Simulation summary

GGA-PBEsol predicts that AlBP2 [R3m, #160] (uniaxial strain ∥ [0001]: -0.8%) has a volume of 15.7 Å³ per atom.
GGA-PBEsol predicts that SrZnAsF [P4/nmm, #129] has a bulk modulus of 60 GPa.
HSE06 hybrid DFT predicts that zinc-blende CdSe [F-43m] (at 2 GPa) has a theoretical smallest direct gap of 1.321 eV. When CdSe (zincblende, F-43m) at ambient pressure is measured, the band gap is 1.7 eV (300 K).
GGA-PBE predicts that Ru2GeHf [P4/mmm] has a resistivity times mean free path, ρλ (along c) of 74.52 10⁻¹⁶ Ω m², a shear modulus (Hill average) of 68.94 GPa, a Young's modulus (Hill average) of 185.6 GPa, an elastic constant C11 of 327.7 GPa, an elastic constant C12 of 155.9 GPa and an elastic constant C13 of 119.5 GPa.